AlCo₂IrTi₂ in Amm2, +1.5% isotropic strain within the (100) plane by vdW-DF-cx -> atomic volume 13.5 Å3/atom
Ba₃O₉Ti₂Zr in Amm2, ε_biax = +2% in the (001) plane, all other strains zero by DFT-LDA -> directional harmonic mean hole mass ⟨1/m_h*⟩⁻¹ 1.394 m₀
ordered W₀.₅Mo₀.₅O₃ in P2₁/m, ε_biax = +2% in the (001) plane, all other strains zero by rVV10 (remark: doubtful) -> E_strained − E_unstrained 9.302 meV/atom
Hg₆SSe₅ in P3m1, at the lattice parameters of Cd₆SSe₅ by PET-MAD-S 1.6 (machine-learned potential) -> bulk elastic modulus 56 GPa
Cd3STe2 in I4/mmm by PET-MAD-S 1.6 (machine-learned potential) -> formation enthalpy -0.49 eV/atom
Co₇Ge₆Sc₄ in Im3̄m, -0.8% uniaxial strain parallel to [111] by DFT-LDA -> DOS near E_F (about ±0.4 eV) 0.586 states/eV per atom, E_strained − E_unstrained 0.752 meV/atom, uniaxial stress (+ tensile, − compressive) -2.287 GPa
AgNO₂ in Imm2 by r2SCAN+D3(BJ) -> CBM effective mass 1.64 m₀
zinc-blende GaBi in F-43m by DFT (PBEsol) (remark: doubtful) -> DOS near E_F (about ±0.2 eV) 0.113 states/eV per atom
SrGeO3 in R32, at 15 GPa by DFT (PBE) -> volumetric strain -9.524 %
ScSi₂V in Pmn2₁ by DFT (PBE) (remark: doubtful: it includes the strain energy of another functional's geometry) -> formation enthalpy -0.59 eV/atom
AlN₄ScY₂ in R3m, under +1.5% shear between [11̄00] and [112̄0] by PET-MAD-S 1.6 (machine-learned potential) -> E_strained − E_unstrained 0.753 meV/atom, shearing stress 1.373 GPa
CaBe2Ge2-type As₂Pt₂Sr by DFT (PBEsol) -> cell length a 4.433 Å, c-axis lattice parameter 9.971 Å, density 10.64 g/cm^3, mean nearest-neighbour distance 2.675 Å, shortest As–neighbor distance in the first coordination shell 2.472 Å, longest As bond length in the first coordination shell 2.569 Å
AlInO₃ in R3 by DFT (PBE) (remark: doubtful) -> directional harmonic mean hole mass ⟨1/m_h*⟩⁻¹ 2.727 m₀
Ga4PAs2Sb in Pm by DFT (PBE) -> formation enthalpy -0.28 eV/atom
Cr3Te2O10 in P-1 by PBE+U -> formation enthalpy -1.76 eV/atom
H4SnN2F2 in C2/m, +0.75% shear strain between [001] and [010] by r2SCAN+D3(BJ) -> calculated smallest direct gap 3.882 eV
Cl₄CuFe, ultrathin sheet, in-plane strain: +1%, biaxial by DFT (PBE) -> net magnetization 0.83 μB per atom
N₂TiW in R3̄m by DFT (PBEsol) -> formation enthalpy -1.08 eV/atom
anatase HfO2 in I41/amd, at 9 GPa by WC (remark: doubtful) -> directional harmonic mean hole mass ⟨1/m_h*⟩⁻¹ 1.570 m₀
CGe₇ in R3 by DFT (r2SCAN) (remark: doubtful: it includes the strain energy of another functional's geometry) -> formation enthalpy 0.42 eV/atom
Sn2VSiGe4 in Pm, on the lattice of Sn2PbSiGe4 by r2SCAN+rVV10 -> net magnetization 0.16 μB per atom
ordered Hf₀.₂₅Ti₀.₇₅O₂ in C222 by hybrid DFT (HSE06) -> calculated E_g 3.83 eV
Ge₄Ni₄Tb₃ in Immm by DFT (PBE) -> atomic volume 17.0 Å3/atom
Pb2HfTiO6 in P4mm by DFT-LDA (remark: without LO-TO splitting) -> highest Γ-point phonon frequency 787 cm^-1
GaInO₆Y₂ in P6̄m2 by PBE0@PBE -> calculated smallest direct gap 4.971 eV
Al₃Mo in P4/mmm, at the lattice parameters of CoAl₃ by DFT-LDA -> DOS near E_F (about ±0.2 eV) 0.541 states/eV per atom, ⟨v_F⟩ 5.299 10⁵ m/s
Hf₃Se₁₀V₂ in P3̄m1, ε_biax = +3% in the (0001) plane, all other strains zero by PBE+D3(BJ) -> mean nearest-neighbour distance 2.623 Å, shortest V–neighbor distance in the first coordination shell 2.558 Å, longest V bond length in the first coordination shell 2.560 Å
ordered Mg₀.₃₇₅Zn₀.₆₂₅O in P3m1 by DFT (PBE) -> directional harmonic mean hole mass ⟨1/m_h*⟩⁻¹ 0.855 m₀
CdHgTe₅Zn₃ in Cm, +3% strain along the [001] axis, no transverse cell relaxation by Stillinger-Weber (force field) -> E_strained − E_unstrained 5.693 meV/atom, uniaxial stress (+ tensile, − compressive) 1.991 GPa
Mg2HgZnO4 in Imm2 by DFT (PBE) -> atomic volume 11.8 Å3/atom
FeNi5 in P-3m1, -1.2% uniaxial strain along [0001] by EAM (force field) -> atomic volume 10.9 Å3/atom
CdCoO₃ in C2/c by DFT (PBE) -> largest atomic spin magnetic moment 0.905 μB